| crystal | case | theory | remark | result |
|---|---|---|---|---|
| gas-phase ion-pair formation e⁻ + GeMe3Cl → GeMe3⁺ + Cl⁻ + e⁻ | - | r2SCAN-D4//ωB97X-D3(BJ) | not checked against measurements | 0 K thermochemical threshold energy 7.23 eV |
| Sc-doped layered hexagonal AlN (12.5% of cation sites, layers held flat) | stress-free, one quasi-random Al42Sc6N48 cell | DFT-PBEsol | not checked against measurements | E − Ewz 118.8 meV per formula unit |